Calculated properties

When LiYbBi [Pnma] is calculated with r²SCAN+rVV10, the formation energy from the elements is -0.90 eV per atom.
We ran r²SCAN+D4 on orthorhombic AlAuTe$_2$ [Ibam] and found that its formation energy from the elements is -0.36 eV per atom.
We ran r2SCAN on hexagonal niobium carbide [P6$_3$/mmc] and found that its formation energy from the elements is -0.26 eV per atom. Experimentally, NbC (cubic, Fm-3m) has a formation enthalpy of -138.1 kJ/mol (298 K).
When monoclinic Zn$_2$Se$_7$ [C2] is calculated with r²SCAN+rVV10, the formation energy from the elements is -0.29 eV per atom.
We ran r2SCAN on rhombohedral Ti$_3$ON [R3m] and found that its formation energy from the elements is -1.94 eV per atom.
When tetragonal Hg$_2$GeS$_4$ [I$\bar{4}$] is calculated with r2SCAN, the formation energy from the elements is -0.30 eV per atom.
When rhombohedral Pd$_2$KO$_3$ [R$\bar{3}$m] is calculated with r2SCAN, the formation energy from the elements is -0.92 eV per atom.
We ran r2SCAN on tetragonal Al$_2$YLa$_2$ [P4/mbm] and found that its formation energy from the elements is -0.33 eV per atom.
We ran r2SCAN on monoclinic LuCaC4 [C2/m] and found that its formation energy from the elements is -0.23 eV per atom.
We ran r2SCAN on cubic Mg$_2$KCsF$_6$ [Pm$\bar{3}$m] and found that its formation energy from the elements is -3.51 eV per atom.
We ran r²SCAN+D4 on triclinic nitryl hexafluorobromate [P1] and found that its formation energy from the elements is -0.81 eV per atom.
We ran r²SCAN+rVV10 on trigonal ZnLi$_2$Se$_2$ [P3m1] and found that its formation energy from the elements is -1.15 eV per atom.